[DFT-HSE06] CaPtO3 (calcium platinum oxide) (space group No. 63): largest principal value of the lattice thermal conductivity tensor at 300 K (HSE06) = 47.44 W/(m·K)
[r2SCAN+rVV10] ThGeO4 (space group I41/a): computed direct gap Eg^dir = 4.90 eV
[DFT-r2SCAN] Ti4Al2CO (space group P-3m1), spin-orbit: if heavy: Allen-Dynes logarithmic average frequency ωln (r2SCAN, any SOC correction included) = 27.6 meV, defect-free London length λL calculated with r2SCAN, including the spin-orbit correction if any = 82 nm, ξ0 (clean limit, r2SCAN + any SOC correction) = 1537 nm, λ⟨ω²⟩ (r2SCAN, with any SOC correction) = 414 meV²
[DFT-r2SCAN] CaRh (space group Cmcm): E_f = -0.30 eV atom⁻¹
[HSE06, with r2SCAN's spin-orbit correction] Ga2Ag2TeSe3 (space group No. 5): computed bandgap of the photodiode absorber = 1.30 eV
[DFT-r2SCAN] Ag2SiP2 (space group No. 122): E_f = -0.11 eV atom⁻¹
[strained cells' levels (r2SCAN, without spin-orbit coupling)] FeSbTe (space group P21/c): electron deformation potential = 2.2 eV
[r2SCAN, from the Fermi surface] Pt2CuBe intermetallic (space group No. 123): average plasma frequency = 6.89 eV
[DFT-r2SCAN] Sc2Co3Ga5 (space group Ibam), (110) surface: WF = 4.11 eV
[r2SCAN+DMFT at 600 K with J = 0.1 eV and a fixed double counting, paramagnetic, from the conductivity under 0.5 eV] Fe4Ni5 intermetallic (space group No. 139), j: 0.1, double counting: fixed, bands: r2scan, kelvin: 600, wavelength: 5000: DMFT plasma frequency from the optical conductivity below 0.5 eV = 6.08 eV
[r2SCAN's bands fitted to HSE06's (with spin-orbit coupling)] La2HgS4 (lanthanum mercury sulfide) (space group No. 12): HSE06+SOC band gap of the bands used = 3.12 eV
[DFT-r2SCAN] m = 4 monophosphate tungsten bronze W2O8P: modulus of rigidity = 81 GPa, Young's modulus E = 194 GPa
[r2SCAN+U] Mn3MoO6 (space group R-3): E_f = -2.00 eV atom⁻¹
[DFT-r2SCAN] YRu4Sn6 intermetallic (space group No. 121): crystallographic density Dx = 8.65 g/cc, energy relative to the most stable decomposition products = -35 meV atom⁻¹, cohesive energy = 4.74 eV atom⁻¹, density of states at the Fermi level = 0.64 per eV per atom
[r2SCAN+rVV10] Si4SeS3(1-10) surface (space group No. 2) (remark: perhaps lowered by a distortion): surface energy γ = 0.28 J/m^2
[DFT-r2SCAN] Ti4CN(211) surface (space group No. 74): surface energy γ = 2.35 J/m^2
[DFT-r2SCAN] Sc3NSe3(001) surface (space group No. 62): surface energy γ = 0.38 J/m^2
[DFT-r2SCAN] Te2SeO7 (space group No. 31): electronic dielectric permittivity εel (r2SCAN meta-GGA) = 4.01
[DFT-r2SCAN] AgCdInSe3 (silver cadmium indium selenide) (space group No. 8): average volume per atom = 28.4 Å3/atom
[DFT-r2SCAN] Ba3NiTa2O9 (space group P-3m1): crystallographic density Dx = 7.98 g/cc, energy relative to the most stable decomposition products = -49 meV atom⁻¹, cohesive energy = 6.54 eV atom⁻¹ [experimental value: density 8.017 g/cm³ (1:2 ordered hexagonal perovskite, theoretical density from lattice parameters)]
[DFT-r2SCAN] SrPtGe (strontium platinum germanide) (space group No. 62): magnetic moment per atom = 0.00 μB per atom
[DFT-r2SCAN] Ca2PbO4 (dicalcium lead tetraoxide) (space group No. 55), (101) surface plane: surface energy γ = 1.05 J/m^2
[derived from AMSET without the carriers' screening of phonons (r2SCAN's bands fitted to HSE06's, with spin-orbit coupling), and from the phonons' Boltzmann equation (r2SCAN)] Cu2ZnGeTeS3 (space group P1), temperature: 600, bands: hse06, carriers: electrons, doping: 19: figure of merit zT at 600 K and optimal electron doping, with κl scaled from its 300 K value = 0.23
[r2SCAN, harmonic] Y3Ru2Cu (space group P4/mmm): softest optical mode frequency at the Γ point (r2SCAN, negative for an unstable mode) = 69 cm-1, r2SCAN frequency of the highest-lying Γ phonon before the LO-TO correction = 207 cm-1, minimum r2SCAN phonon frequency at cell-doubling zone-boundary points (negative if imaginary) = 36 cm-1, frequency of the most unstable phonon mode from r2SCAN (negative, or 0 if all modes are stable) = 0 cm-1, maximum phonon energy ħω_max (r²SCAN) = 216 cm-1, average phonon frequency (r2SCAN) = 131 cm-1
[r2SCAN+U] V4O13P2 (space group No. 1): E_f = -2.48 eV atom⁻¹
[Meep, on r2SCAN with the gap of HSE06] Rb2OsO5 (rubidium osmium oxide) (space group No. 107): contrast for dense lines and spaces on the mask = 100 %, reticle-induced offset in best focus between two pitches = 8.4 nm
[an independent-particle absorption spectrum (r2SCAN, shifted to HSE06's gap)] zircon-type LuVO4 (space group I41/amd), gap: HSE06, wavelength: 589, thickness: 500: computed blueshift of the optical absorption onset from the electronic band gap = 0.26 eV, real refractive index (589 nm) = 2.12, birefringence at a wavelength of 589 nm = 0.173
[Boltzmann equation in r2SCAN+rVV10] InZnAsTe (space group No. 160): wave-like tunneling fraction of the lattice thermal conductivity at 300 K from the Boltzmann transport equation with r2SCAN = 0.55 %, r2SCAN Boltzmann-transport lattice thermal conductivity anisotropy (highest/lowest direction) at 300 K = 1.25, lattice contribution to the thermal conductivity along the least conducting axis at 300 K, calculated by solving the BTE with the r²SCAN functional = 10.55 W/(m·K), r2SCAN BTE mode-averaged phonon linewidth normalized by frequency at 300 K = 1.58 %, average lattice thermal conductivity at 300 K from the Boltzmann transport equation with r2SCAN = 12.34 W/(m·K)
[DD-r2SCANH] 3C-aluminium nitride: smallest vertical gap relative to the band gap Eg, both from DD-r2SCANH = 1.03 eV
[DFT-r2SCAN] CuCdAlTe3 (copper cadmium aluminum telluride) (space group No. 9): magnetic moment per atom = 0.00 μB per atom
[DFT-r2SCAN] CdCr2Te4 (cadmium chromium telluride) (space group No. 227), (211) surface plane (remark: may be polar): surface energy γ = 0.57 J/m^2
[DFT-r2SCAN] Rb2HgSnTe4 (rubidium mercury tin telluride) (space group No. 121), (211) surface plane: surface energy γ = 0.24 J/m^2